Simulation summary

r2SCAN+rVV10 predicts that titanium(IV) bromide (TiBr4) (P21/c) has a Bader partial charge averaged over Ti sites of 1.86 e and a Bader partial charge averaged over Br sites of -0.46 e.
r2SCAN+rVV10 predicts that K3Ce2DySe6 (C2/m) has a Bader partial charge averaged over K sites of 0.80 e, a Bader partial charge averaged over Ce sites of 1.81 e, a Bader partial charge averaged over Dy sites of 1.90 e and a Bader partial charge averaged over Se sites of -1.32 e.
r2SCAN predicts that FrHg3F9 (P6/mmm) has a Bader partial charge averaged over Fr sites of 0.96 e, a Bader partial charge averaged over Hg sites of 1.56 e and a Bader partial charge averaged over F sites of -0.63 e.
r2SCAN gives double perovskite barium erbium niobate a Bader partial charge averaged over Ba sites of 1.59 e, a Bader partial charge averaged over Er sites of 2.17 e, a Bader partial charge averaged over Nb sites of 2.87 e and a Bader partial charge averaged over O sites of -1.37 e.
r2SCAN predicts that TaV4B6 (Cmmm) has a Bader partial charge averaged over Ta sites of 1.57 e, a Bader partial charge averaged over V sites of 1.10 e and a Bader partial charge averaged over B sites of -1.00 e.
r2SCAN+rVV10 predicts that Sn4SbTe5 (I4/m) has a Bader partial charge averaged over Sn sites of 0.65 e, a Bader partial charge averaged over Sb sites of 0.37 e and a Bader partial charge averaged over Te sites of -0.60 e.
r2SCAN predicts that Mg2Pd3Bi2 (R3m) has a Bader partial charge averaged over Mg sites of 1.59 e, a Bader partial charge averaged over Pd sites of -0.99 e and a Bader partial charge averaged over Bi sites of -0.11 e.
r2SCAN gives MgAu6In (Amm2) a Bader partial charge averaged over Mg sites of 1.65 e, a Bader partial charge averaged over Au sites of -0.44 e and a Bader partial charge averaged over In sites of 0.98 e.
r2SCAN+U gives LiAgCoCl6 (C2/c) a Bader partial charge averaged over Li sites of 0.91 e, a Bader partial charge averaged over Ag sites of 0.91 e, a Bader partial charge averaged over Co sites of 1.29 e and a Bader partial charge averaged over Cl sites of -0.52 e.
r2SCAN predicts that Ag7Zn2GaSn2 (Cmmm) has a Bader partial charge averaged over Ag sites of -0.14 e, a Bader partial charge averaged over Zn sites of 0.20 e, a Bader partial charge averaged over Ga sites of 0.23 e and a Bader partial charge averaged over Sn sites of 0.17 e.
r2SCAN predicts that Sr2RhAuC (P4/mmm) has a Bader partial charge averaged over Sr sites of 1.42 e, a Bader partial charge averaged over Rh sites of -0.49 e, a Bader partial charge averaged over Au sites of -1.12 e and a Bader partial charge averaged over C sites of -1.23 e.
r2SCAN gives LuRhPo (F-43m) a Bader partial charge averaged over Lu sites of 1.62 e, a Bader partial charge averaged over Rh sites of -1.20 e and a Bader partial charge averaged over Po sites of -0.42 e.
r2SCAN+U gives KLaPuBr6 (P-31c) a Bader partial charge averaged over K sites of 0.87 e, a Bader partial charge averaged over La sites of 2.00 e, a Bader partial charge averaged over Pu sites of 1.56 e and a Bader partial charge averaged over Br sites of -0.74 e.
r2SCAN predicts that La2Pd3Si5 (Ibam) has a Bader partial charge averaged over La sites of 1.53 e, a Bader partial charge averaged over Pd sites of -0.97 e and a Bader partial charge averaged over Si sites of -0.03 e.
r2SCAN+U gives Sr2CoO4 (Cmce) a Bader partial charge averaged over Sr sites of 1.60 e, a Bader partial charge averaged over Co sites of 1.73 e and a Bader partial charge averaged over O sites of -1.23 e.
r2SCAN gives NbAuGaAl (Pmmm) a Bader partial charge averaged over Nb sites of 0.64 e, a Bader partial charge averaged over Au sites of -1.59 e, a Bader partial charge averaged over Ga sites of -0.15 e and a Bader partial charge averaged over Al sites of 1.11 e.
r2SCAN gives Sr2Ni4Ga3Si (P-4m2) a Bader partial charge averaged over Sr sites of 1.36 e, a Bader partial charge averaged over Ni sites of -0.58 e, a Bader partial charge averaged over Ga sites of -0.08 e and a Bader partial charge averaged over Si sites of -0.17 e.
r2SCAN gives ZnGa4As4S (R3m) a Bader partial charge averaged over Zn sites of 0.85 e, a Bader partial charge averaged over Ga sites of 0.80 e, a Bader partial charge averaged over As sites of -0.77 e and a Bader partial charge averaged over S sites of -0.96 e.
r2SCAN predicts that Ba2ScPt7As3 (I-4m2) has a Bader partial charge averaged over Ba sites of 1.31 e, a Bader partial charge averaged over Sc sites of 1.76 e, a Bader partial charge averaged over Pt sites of -0.59 e and a Bader partial charge averaged over As sites of -0.08 e.
r2SCAN+rVV10 gives Cs3Ce2ZrS6 (C2/m) a Bader partial charge averaged over Cs sites of 0.75 e, a Bader partial charge averaged over Ce sites of 1.83 e, a Bader partial charge averaged over Zr sites of 2.11 e and a Bader partial charge averaged over S sites of -1.34 e.
r2SCAN+rVV10 gives C12H8Br2CoN4 (P-1) a Bader partial charge averaged over Co sites of 1.18 e, a Bader partial charge averaged over C sites of 0.36 e, a Bader partial charge averaged over N sites of -1.30 e, a Bader partial charge averaged over H sites of 0.12 e and a Bader partial charge averaged over Br sites of -0.61 e.
r2SCAN gives Y3MnCo8 (R3m) a Bader partial charge averaged over Y sites of 1.49 e, a Bader partial charge averaged over Mn sites of 0.38 e and a Bader partial charge averaged over Co sites of -0.61 e.
r2SCAN predicts that V2PdN (R3m) has a Bader partial charge averaged over V sites of 1.27 e, a Bader partial charge averaged over Pd sites of -0.79 e and a Bader partial charge averaged over N sites of -1.75 e.
r2SCAN+rVV10 gives Fr4Ca3Br10 (I4/mmm) a Bader partial charge averaged over Fr sites of 0.87 e, a Bader partial charge averaged over Ca sites of 1.55 e and a Bader partial charge averaged over Br sites of -0.81 e.
r2SCAN predicts that Ti3Ni2 (Pmmm) has a Bader partial charge averaged over Ti sites of 0.90 e and a Bader partial charge averaged over Ni sites of -1.35 e.
r2SCAN gives K2HgZn2H6 (P-1) a Bader partial charge averaged over K sites of 0.84 e, a Bader partial charge averaged over Hg sites of -0.05 e, a Bader partial charge averaged over Zn sites of 0.67 e and a Bader partial charge averaged over H sites of -0.49 e.
r2SCAN+rVV10 predicts that LaYTe6 (Amm2) has a Bader partial charge averaged over La sites of 1.65 e, a Bader partial charge averaged over Y sites of 1.83 e and a Bader partial charge averaged over Te sites of -0.58 e.
r2SCAN gives LaPtCuGa2 (P4/nmm) a Bader partial charge averaged over La sites of 1.63 e, a Bader partial charge averaged over Pt sites of -1.52 e, a Bader partial charge averaged over Cu sites of -0.43 e and a Bader partial charge averaged over Ga sites of 0.16 e.
r2SCAN+rVV10 predicts that C10H4N2S6 (P-1) has a Bader partial charge averaged over C sites of 0.06 e, a Bader partial charge averaged over H sites of 0.09 e, a Bader partial charge averaged over N sites of -1.22 e and a Bader partial charge averaged over S sites of 0.25 e.
r2SCAN gives Pt14AuIn (Amm2) a Bader partial charge averaged over Pt sites of -0.08 e, a Bader partial charge averaged over Au sites of -0.09 e and a Bader partial charge averaged over In sites of 1.15 e.
r2SCAN predicts that Y2PdPt3Al4 (P-4m2) has a Bader partial charge averaged over Y sites of 1.82 e, a Bader partial charge averaged over Pd sites of -1.49 e, a Bader partial charge averaged over Pt sites of -3.16 e and a Bader partial charge averaged over Al sites of 1.83 e.
r2SCAN predicts that RbAgC2 (P4/mmm) has a Bader partial charge averaged over Rb sites of 0.84 e, a Bader partial charge averaged over Ag sites of 0.27 e and a Bader partial charge averaged over C sites of -0.56 e.